First-principles data

formula	case	method	PE gain (t = 6.29 fs) [eV]	PE gain (t = 12.75 fs) [eV]	PE gain (t = 20.53 fs) [eV]	PE gain (t = 30.8 fs) [eV]	PE gain (t = 41.67 fs) [eV]	PE gain (t = 54.49 fs) [eV]
fluorinated (-111) surface of monoclinic HfO2 with 18.3 fluorine atoms per square nanometer	recoil ejection of O from the surface, kick 50° from the outward normal at a random open azimuth to the O atom, which has 3 O-Hf bonds to the surface and lies 1.84 Å below the highest atom, 1.31 nm² cell at 0 K, one trajectory after a recoil of 14.48 eV	r2SCAN molecular dynamics	2.21	6.63	9.26	10.24	11.37	11.71